DFT results

When NiCuBi2 (P-3m1) is calculated with GAM, the calculated band gap is 0.00 eV.

When dolomite-type MgSrC2O6 is calculated with DFT (PBEsol), the calculated band gap is 4.90 eV.